{"compound": "Pd4Ge", "space_group": "Cmmm, no. 65", "system": "(100) face, 8.0 Å slab", "method": "HSE06", "WF [eV]": 4.58}
{"compound": "PbSnMnZr6", "space_group": "P-6, no. 174", "method": "LDA", "computed band gap E_g [eV]": 0.00}
{"compound": "Cu2SiSe4", "space_group": "I-42m, no. 121", "system": "(101) face, 18.9 Å slab", "method": "r²SCAN", "avg. NN distance r_NN [angstrom]": 2.302, "film thickness t from the outermost nuclear positions [angstrom]": 18.10, "min. internuclear distance [angstrom]": 2.249}
{"compound": "HfGe3O8", "space_group": "P2/m, no. 10", "system": "Ag_Ge center (site 2 of 2), site fraction 1/12", "method": "r2SCAN+D3(BJ)", "substitution energy E_sub [eV]": 6.94}